Calculated properties

1. CsGdZnTe2Se (space group Cmcm): r2SCAN+rVV10 nearest neighbours (Zn–Se) 2.60 Å, nearest neighbours (Zn–Te) 2.62 Å, nearest neighbours (Gd–Se) 2.92 Å, nearest neighbours (Cs–Se) 3.71 Å